MgSiAsP (space group I212121) / perturbation theory (r²SCAN) / electronic permittivity, as AMSET was given it 8.2
CuAu-I ordered In0.5Ga0.5As / perturbation theory (r²SCAN) / electronic permittivity, as AMSET was given it 12.6
Cu2Al2Se3S (space group C2) / perturbation theory (r²SCAN) / electronic permittivity, as AMSET was given it 6.7
CuPt-ordered Ga2AsP (space group R3m) / perturbation theory (r²SCAN) / electronic permittivity, as AMSET was given it 10.3
mercury beryllium selenide (HgBe2Se3) (space group Cc) / perturbation theory (r²SCAN) / electronic permittivity, as AMSET was given it 7.0
cadmium beryllium sulfide (CdBeS2) (space group I-42d) / perturbation theory (r²SCAN) / electronic permittivity, as AMSET was given it 5.4
CuZn2AlS4 (space group I-42m) / perturbation theory (r²SCAN) / electronic permittivity, as AMSET was given it 5.7
ScSb3Te6 (space group R-3m) / perturbation theory (r²SCAN) / electronic permittivity, as AMSET was given it 21.3
Ruddlesden-Popper barium orthoplumbate / perturbation theory (r²SCAN) / electronic permittivity, as AMSET was given it 4.6
wurtz-stannite Cu2MgSiS4 / perturbation theory (r²SCAN) / electronic permittivity, as AMSET was given it 6.0
chalcopyrite BeSnAs2 / perturbation theory (r²SCAN) / electronic permittivity, as AMSET was given it 11.5
magnesium tin nitride (space group Pna21) / perturbation theory (r²SCAN) / electronic permittivity, as AMSET was given it 5.5